Calculations on KUCuS3 [Cmcm] with hybrid DFT (HSE06) yield a magnetic moment of 0.33 Bohr magnetons per atom.